Simulation summary

According to r²SCAN+rVV10, Mg₄PoSe₃ [P6̄m2] has a crystallographic density D_x of 5.05 g/cm3, an E_hull (compound itself excluded from the hull) of 70 meV atom⁻¹ and a cohesive energy per atom of 3.44 eV atom⁻¹.
At the DFT (r2SCAN) level, Co₃Al [Pm3̄m] shows a formation enthalpy of -0.2 eV atom⁻¹.
According to hybrid DFT (HSE06), alpha-MnS has a calculated bandgap of 2.9 eV.
According to r²SCAN+rVV10, NbVO₅ [Pmn2₁] has a net magnetic moment μ of 0.0 μB per atom.
At the DFT (r2SCAN) level, hexagonal La2O2S [P-3m1] shows a net magnetic moment μ of 0.0 μB per atom.
According to hybrid DFT (HSE06), Cs₃InO₃ [P2₁/c] has a calculated min. direct gap of 3.62 eV, a crystallographic density D_x of 5.19 g/cm3 and an E_hull (compound itself excluded from the hull) of -16 meV atom⁻¹.
According to DFT (r2SCAN), a (001)-oriented Hf₆Os₄Au₃ surface [I4/mmm] has a surface energy σ of 1.2 J m⁻².
At the DFT (r2SCAN) level, BeCN2 [P63cm] shows a formation enthalpy of -0.6 eV atom⁻¹.
At the DFT (r2SCAN) level, Mg₄Ag₁₁Be [Cmcm] shows a net magnetic moment μ of 0.0 μB per atom.
According to DFT (r2SCAN), a (100)-oriented Ca₈Hf₃GeO₁₆ surface [P2₁/m] has an ionization potential of 5.8 eV.
According to r²SCAN+U, Ho₂Ti₂O₇ pyrochlore has a cell volume per atom of 12 Å³/atom.
According to DFT (r2SCAN), NaAgBeSiS₄ [I4̄] has a cell volume per atom of 20 Å³/atom.
At the r²SCAN+rVV10 level, a (114)-oriented CaInTe₂ surface [P4/mmm] shows a work function Φ of 4.1 eV.
According to DFT (r2SCAN), the (121) surface of Pr3Cu4Sn4 [Immm] has a work function Φ of 3.7 eV.
According to HSEsol, RbKNaTlF₆ [P1̄] has a net magnetic moment μ of 0.0 μB per atom.
At the DFT (r2SCAN) level, Ru₂Ir₃B₃ [P6₃/mmc] shows a crystallographic density D_x of 14.94 g/cm3, an E_hull (compound itself excluded from the hull) of 34 meV atom⁻¹, a cohesive energy per atom of 6.78 eV atom⁻¹ and a density of states at the Fermi level of 0.43 per eV per atom.
At the DFT (r2SCAN) level, a (111)-oriented Zr₂Al₅Ge surface [Cmmm] shows a surface energy σ of 1.5 J m⁻².
At the DFT (r2SCAN) level, Bi12MnO20 [I222] (remark: the magnetic order is undecided) shows a largest atomic magnetic moment of 2.28 μ_B, a magnetic polarization J of 0.07 T and an energy change from FM to the most stable non-FM ordering of 0.0 meV per magnetic atom.
At the rev-vdW-DF2 level, PtIrSe₂IF [P1̄] shows a formation enthalpy of -0.5 eV atom⁻¹.
According to DFT (r2SCAN), a (101̄0)-oriented Zr₂CO surface [P6₃mc] has a work function Φ of 3.1 eV.
At the DFT (r2SCAN) level, a (111)-oriented NbZnGaAl surface [Pmmm] shows a surface energy σ of 1.0 J m⁻².
At the DFT (r2SCAN) level, K2Pt8Zn [R-3m] shows a net magnetic moment μ of 0.0 μB per atom.
According to r²SCAN+rVV10, CsLi₂AlAs₂ [Ibam] has a net magnetic moment μ of 0.0 μB per atom.
According to hybrid DFT (HSE06), Na₂HfGeO₅ [P2₁2₁2₁] has a calculated min. direct gap of 5.04 eV.